MnPS3 (#12) was studied in r²SCAN+rVV10, where its m* of holes at 26° from the normal to (001) equals 1.4 m_e, its effective hole mass parallel to b equals 1.9 m_e and its valence-band hole effective mass at an angle of 26° to a equals 8.5 m_e. Within r²SCAN+rVV10, RbIBr4 (#15) is found to have a m* of holes at 20° from the normal to (001) of 2.3 m_e, a valence-band hole effective mass at an angle of 20° to a of 3.1 m_e and an effective hole mass parallel to b of 4.6 m_e. C7H2NBr3 (P21/m) was studied in r²SCAN+rVV10, where its effective mass of holes in a direction inclined at 8° to [10−1] equals 1.5 m_e, its hole effective mass mh* at 20° from the (100) normal equals 2.9 m_e and its effective hole mass parallel to b equals 4.7 m_e. Within DFT-r2SCAN, Cs3Ca(AsO4)2 (#12) is found to have an effective mass of holes in a direction inclined at 23° to [101] of 1.8 m_e, an effective hole mass parallel to b of 12 m_e and an effective mass of holes in a direction inclined at 7° to [10−1] of 18 m_e. NH4Li2Be2F7 (#62) was studied in DFT-r2SCAN, where its effective hole mass along the crystallographic c axis equals 25 m_e, its hole effective mass along [100] equals 37 m_e and its effective hole mass parallel to b equals 39 m_e. Within r²SCAN+U, Hg2Co2O2(SO4)2·H2O (#57) is found to have an effective hole mass parallel to b of 30 m_e and an effective hole mass along the crystallographic c axis of 37 m_e. CuGeIrS4 (#74) was studied in DFT-r2SCAN, where its effective hole mass parallel to b equals 0.31 m_e, its effective hole mass along the crystallographic c axis equals 1.2 m_e and its hole effective mass along [100] equals 2.9 m_e. Within r²SCAN+rVV10, C16H9NO2S (#2) is found to have an effective mass of holes in a direction inclined at 7° to [101] of 1.6 m_e, an effective mass of holes in a direction inclined at 15° to [10−1] of 8.9 m_e and an effective hole mass at 8 degrees from the direction perpendicular to the a–c plane of 15 m_e.